According to HSE06 hybrid DFT, a selenium atom occupying a tellurium lattice site (site 3 of 3) in HfSnS2Te2 (Cm, no. 8) (1 in 12) has a DOS near EF (about ±0.4 eV) of 0.180 states/eV per atom.

At the SevenNet-l3i5 (machine-learned potential) level, SrCa2PSb (P4mm, no. 99) (remark: doubtful: it relaxed to a cell whose proportions differ from the given one's by over 8%) shows an elastic stiffness coefficient c44 of 7.12 GPa, a Poisson's ratio (Hill) of 0.330, a polycrystalline longitudinal elastic wave velocity vl of 3.650 km/s, a polycrystalline transverse sound velocity of 1.841 km/s and a θD from elastic constants of 185.2 K.